Calculated properties

Compound, Symmetry, Theory, Electron effective mass [m_e]
Cs4PtPd, R-3m, r²SCAN, 0.54